First-principles data

Q: What does DFT-PBEsol give for the band of the Si-O stretch of OH bonded to Si (mixed with the motion of the slab's own bonds; the lower in wavenumber of 2 such; one mode per cell) at the reacting site before the step O-H* + O-SiMe2(NMe2)* → (O)2SiMe2* + HNMe2 (earlier: SiMe2(NMe2)2 binds at O-H and loses NMe2 as HNMe2) on amorphous SiO<sub>2</sub> with 4.1 OH/nm² (simulation cell of 1.5 nm²) (remark: such values missed their lab check in r2SCAN+rVV10; one small patch, and a learned potential made the glass)?
A: The harmonic vibrational frequency is 909 1/cm.

Q: What does PBEsol at r2SCAN's lattice give for the gallium-boron pair (Ga<sub>Si</sub>–B<sub>Si</sub>) in c-silicon (charge 0, C3v symmetry, local vibrational mode: the only one, 2-fold degenerate) (remark: the structure may be metastable in r2SCAN; the ground state's spin is unsure; the structure changed as it relaxed)?
A: The harmonic frequency calculated in the 64-atom host supercell with one k-point is 650 1/cm.